DFT results

DFT (r2SCAN) gives Mg<sub>4</sub>HfN<sub>4</sub> (Pbam) a volume of 12.5 Å³/atom.